First-principles data

Calculations on a Ca atom occupying an Al lattice site paired with a Zn atom occupying an Al lattice site in wurtzite aluminum nitride [#186] (charge 0, spin 1, about C1 symmetry, nucleus: Al with 4 N at 1.86 to 1.88 Å, 5.32 Å from the atom with the most spin) with HSE06 (remark: the isotropic part lacks core polarization) yield an isotropic ²⁷Al hyperfine coupling a of -12.4 MHz and an axial ²⁷Al hyperfine coupling b (A∥ = a + 2b) of 0.38 MHz.

With DD-PBE0 on HSE06 geometries, we obtain for an Os atom occupying an Al lattice site in corundum (alumina) (charge +2, spin 3/2, about C3 symmetry, nucleus: Al with 6 O at 1.84 to 1.98 Å, 3.52 Å from the atom with the most spin, mean of 3 alike) (remark: the isotropic part lacks core polarization) an isotropic ²⁷Al hyperfine coupling a of 1.42 MHz and an axial ²⁷Al hyperfine coupling b (A∥ = a + 2b) of 0.60 MHz.